Simulation summary

the δ-Ni2Si(010) / 4 atomic planes of hcp Ru(0001) / δ-Ni2Si(010) junction (listed from the bottom up, matched at 2:11:2 surface cells, strained by up to 2.3%, each crystal's close-packed rows turned from the last one's by 1° then 1°) was studied in DFT (r2SCAN) (remark: an idealized interface), where its net Bader charge per area of the lower Ni2Si equals 1.3 e/nm², its net Bader charge per area of the Ru equals -2.6 e/nm² and its net Bader charge per area of the upper Ni2Si equals 1.3 e/nm².